Calculated properties

| Formula | Symmetry | Theory | Result |
|---|---|---|---|
| uranium chromium silicide UCr2Si2 | I4/mmm | r²SCAN | interband imaginary permittivity ε″ at 0.5 eV 13; interband imaginary permittivity ε″ at 0.75 eV 31; interband imaginary permittivity ε″ at 1 eV 26; interband imaginary permittivity ε″ at 1.25 eV 22; interband imaginary permittivity ε″ at 1.5 eV 19; interband imaginary permittivity ε″ at 2 eV 22 |
| Mg7Ga5Sn | Imm2 | r²SCAN | interband imaginary permittivity ε″ at 0.5 eV 204; interband imaginary permittivity ε″ at 0.75 eV 118; interband imaginary permittivity ε″ at 1 eV 88; interband imaginary permittivity ε″ at 1.25 eV 58; interband imaginary permittivity ε″ at 1.5 eV 39; interband imaginary permittivity ε″ at 2 eV 20 |
| intermetallic YIn5 | Cmmm | r²SCAN | interband imaginary permittivity ε″ at 3 eV 12; interband imaginary permittivity ε″ at 5 eV 3.5 |
| intermetallic Sc3CuAu2Zn3 | P-62m | r²SCAN | interband imaginary permittivity ε″ at 3 eV 10; interband imaginary permittivity ε″ at 5 eV 6.8 |
| intermetallic YNi4Zn | Cmmm | r²SCAN | interband imaginary permittivity ε″ at 0.5 eV 72; interband imaginary permittivity ε″ at 0.75 eV 62; interband imaginary permittivity ε″ at 1 eV 39; interband imaginary permittivity ε″ at 1.25 eV 31; interband imaginary permittivity ε″ at 1.5 eV 25; interband imaginary permittivity ε″ at 2 eV 21 |
| intermetallic VMn2Ru3 | P4/mmm | r²SCAN | interband imaginary permittivity ε″ at 3 eV 26; interband imaginary permittivity ε″ at 5 eV 11 |
| lanthanum ytterbium hydride La2YbH8 | Immm | r²SCAN | interband imaginary permittivity ε″ at 3 eV 4.2; interband imaginary permittivity ε″ at 5 eV 6.2 |
| Ca2Cu2Ge3 | Cmcm | r²SCAN | interband imaginary permittivity ε″ at 3 eV 16; interband imaginary permittivity ε″ at 5 eV 7.8 |
| Y2Au4Zn3Al | P-4m2 | r²SCAN | interband imaginary permittivity ε″ at 3 eV 7.7; interband imaginary permittivity ε″ at 5 eV 6.9 |
| dysprosium aluminum silicide DyAl2Si2 | P-3m1 | r²SCAN | interband imaginary permittivity ε″ at 3 eV 18; interband imaginary permittivity ε″ at 5 eV 12 |
| intermetallic Fe2AuAl | I4/mmm | r²SCAN | interband imaginary permittivity ε″ at 3 eV 11; interband imaginary permittivity ε″ at 5 eV 8.7 |
| cobalt nickel silicide CoNi3Si8 | Pm-3m | r²SCAN | interband imaginary permittivity ε″ at 0.5 eV 29; interband imaginary permittivity ε″ at 0.75 eV 32; interband imaginary permittivity ε″ at 1 eV 16; interband imaginary permittivity ε″ at 1.25 eV 9.5; interband imaginary permittivity ε″ at 1.5 eV 8.2; interband imaginary permittivity ε″ at 2 eV 8.7 |